First-principles data

PbUF6 (lead uranium fluoride) (Cmme, orthorhombic)
functional: r2SCAN+U shifted to the HSE06 gap
E_onset (direct absorption, α = 1/μm): 3.42 eV
calculated absorption onset relative to the band gap: 0.05 eV
E_onset (direct absorption, α = 10/μm): 6.38 eV
direct absorption coefficient at 589 nm: 0.00 per μm
maximum theoretical PV efficiency for a 0.5-micrometer-thick absorber (direct absorption only): 0.6 %

Cr(NH3)2HP2O7·3H2O (P-1, triclinic)
functional: r2SCAN+U+rVV10 shifted to the HSE06 gap
E_onset (direct absorption, α = 1/μm): 5.99 eV
calculated absorption onset relative to the band gap: 0.14 eV
E_onset (direct absorption, α = 10/μm): 7.00 eV
direct absorption coefficient at 589 nm: 0.00 per μm
maximum theoretical PV efficiency for a 0.5-micrometer-thick absorber (direct absorption only): 0.0 %

K3AgSe2 (potassium silver selenide) (R-3c, rhombohedral)
functional: r2SCAN+rVV10 shifted to the HSE06 gap
E_onset (direct absorption, α = 1/μm): 3.52 eV
calculated absorption onset relative to the band gap: 0.54 eV
E_onset (direct absorption, α = 10/μm): 4.00 eV
direct absorption coefficient at 589 nm: 0.00 per μm
maximum theoretical PV efficiency for a 0.5-micrometer-thick absorber (direct absorption only): 1.2 %

FrLa(SeO4)2 (P-3)
functional: r2SCAN shifted to the HSE06 gap
E_onset (direct absorption, α = 1/μm): 6.63 eV
calculated absorption onset relative to the band gap: 0.48 eV
E_onset (direct absorption, α = 10/μm): 7.25 eV
direct absorption coefficient at 589 nm: 0.00 per μm
maximum theoretical PV efficiency for a 0.5-micrometer-thick absorber (direct absorption only): 0.0 %

GdPaO4 (gadolinium protactinium oxide) (R-3m, rhombohedral)
functional: r2SCAN shifted to the HSE06 gap
E_onset (direct absorption, α = 1/μm): 5.04 eV
calculated absorption onset relative to the band gap: 0.05 eV
E_onset (direct absorption, α = 10/μm): 5.52 eV
direct absorption coefficient at 589 nm: 0.00 per μm
maximum theoretical PV efficiency for a 0.5-micrometer-thick absorber (direct absorption only): 0.0 %

BaTiO3 (barium titanium oxide) (Amm2, orthorhombic)
functional: r2SCAN shifted to the HSE06 gap
E_onset (direct absorption, α = 1/μm): 4.23 eV
calculated absorption onset relative to the band gap: 0.48 eV
E_onset (direct absorption, α = 10/μm): 4.47 eV
direct absorption coefficient at 589 nm: 0.00 per μm
maximum theoretical PV efficiency for a 0.5-micrometer-thick absorber (direct absorption only): 0.0 %

SrGaAlSe4 (strontium gallium aluminum selenide) (P4/nbm, tetragonal)
functional: r2SCAN+rVV10 shifted to the HSE06 gap
E_onset (direct absorption, α = 1/μm): 3.15 eV
calculated absorption onset relative to the band gap: 0.39 eV
E_onset (direct absorption, α = 10/μm): 3.72 eV
direct absorption coefficient at 589 nm: 0.00 per μm
maximum theoretical PV efficiency for a 0.5-micrometer-thick absorber (direct absorption only): 2.6 %

Na2SnB2O6 (R-3, rhombohedral)
functional: r2SCAN shifted to the HSE06 gap
E_onset (direct absorption, α = 1/μm): 5.97 eV
calculated absorption onset relative to the band gap: 0.68 eV
E_onset (direct absorption, α = 10/μm): 6.68 eV
direct absorption coefficient at 589 nm: 0.00 per μm
maximum theoretical PV efficiency for a 0.5-micrometer-thick absorber (direct absorption only): 0.0 %